Computed values

* fluorinated monoclinic HfO2(001), with 7.6 bridging F per nm², after replacing 5.7 O per nm² by 2 F each, reaction O(surface) + F2(g) → 2 F(surface) + 1/2 O2(g), 1.05 nm² cell: rev-vdW-DF2//r2SCAN+rVV10 (remark: not checked against measurements; the starting surface has a lower form) mean reaction energy (from zero up to this coverage) -4.31 eV
* rearranged bare C54-TiSi2(001) carrying 11.5 adsorbed N per nm², reaction 1/2 N2(g) → N(surface), 1.57 nm^2 surface supercell: rev-vdW-DF2//r2SCAN+rVV10 (remark: not checked against measurements; a rebuilt layer, which a real surface needn't reach) mean reaction energy (from zero up to this coverage) -1.52 eV, mean reaction energy (from 7.7 per nm² up to this coverage) -1.64 eV
* initially clean Cu(100) after adsorption of 23.7 F atoms per nm², reaction HF(g) → F(surface) + 1/2 H2(g), 1.01 nm^2 surface supercell: rev-vdW-DF2//r2SCAN+rVV10 (remark: r2SCAN+rVV10 missed its lab check; a rebuilt layer, which a real surface needn't reach) mean reaction energy (from zero up to this coverage) 0.20 eV
* (000-1) face of 4H-SiC with one H on each top C atom, after adsorbing 8.1 H atoms per nm², reaction 1/2 H2(g) → H(surface), 0.98 nm^2 surface supercell: r2SCAN+rVV10 (remark: this method missed its lab check on metals; a rebuilt layer, which a real surface needn't reach; on the hexagonally stacked one of this polytype's two terraces) mean reaction energy (from zero up to this coverage) 0.13 eV, mean reaction energy (from 6.1 per nm² up to this coverage) 0.30 eV
* initially clean W(110) after adsorption of 3.5 S atoms per nm², reaction S(g) → S(surface), 0.85 nm^2 surface supercell: rev-vdW-DF2//r2SCAN+rVV10 (remark: r2SCAN+rVV10 missed its lab check) mean reaction energy (from zero up to this coverage) -6.39 eV
* initially clean Rh(111) after adsorption of 12.1 S atoms per nm², reaction S(g) → S(surface), 0.75 nm^2 surface supercell: RPBE//r2SCAN+rVV10 (remark: r2SCAN+rVV10 missed its lab check; a rebuilt layer, which a real surface needn't reach; r2SCAN+rVV10's magnetism here may be an artefact) mean reaction energy (from zero up to this coverage) -3.87 eV
* Cl-adsorbed In0.5Ga0.5As(110) (θ = 8.2 Cl/nm², initially adsorbate-free surface), reaction 1/2 Cl2(g) → Cl(surface), 1.46 nm^2 surface supercell: rev-vdW-DF2//r2SCAN+rVV10 (remark: r2SCAN+rVV10 missed its lab check on metals; a rebuilt layer, which a real surface needn't reach; the alloy is an ordered stand-in) mean reaction energy (from zero up to this coverage) -1.66 eV, mean reaction energy (from 5.5 per nm² up to this coverage) -1.44 eV
* initially bare Ge(100), with buckled dimers (p(2×2)), after adsorbing 9.4 S per nm², reaction H2S(g) → S(surface) + H2(g), 1.28 nm² cell: r2SCAN+rVV10 (remark: this method missed its lab check on metals; a rebuilt layer, which a real surface needn't reach) mean reaction energy (from zero up to this coverage) -0.88 eV
* restructured bare (0001) surface of β-Si3N4 following adsorption of 2.7 chlorine atoms per square nanometer, reaction HCl(g) → Cl(surface) + 1/2 H2(g), 1.50 nm^2 surface supercell: HSE06//r2SCAN+rVV10 (remark: not checked against measurements; a rebuilt layer, which a real surface needn't reach; its edge-sharing tetrahedra may be unusually reactive) mean reaction energy (from zero up to this coverage) -1.07 eV
* initially clean Nb(110) after adsorption of 19.6 O atoms per nm², reaction H2O(g) → O(surface) + H2(g), 0.92 nm^2 surface supercell: RPBE//r2SCAN+rVV10 (remark: r2SCAN+rVV10 missed its lab check; a rebuilt layer, which a real surface needn't reach) mean reaction energy (from zero up to this coverage) -1.62 eV
* initially bare tetragonal SrTiO3(001), SrO-ended, after replacing 0.8 O per nm² by S, reaction O(surface) + H2S(g) → S(surface) + H2O(g), 1.21 nm² cell: RPA@PBEsol//r2SCAN+rVV10 (remark: not checked against measurements) mean reaction energy (from zero up to this coverage) -1.36 eV
* initially bare InP(110), after adsorbing 2.7 N per nm², reaction NH3(g) → N(surface) + 3/2 H2(g), 1.47 nm² cell: HSE06//r2SCAN+rVV10 (remark: r2SCAN+rVV10 missed its lab check on metals; a rebuilt layer, which a real surface needn't reach) mean reaction energy (from zero up to this coverage) 1.40 eV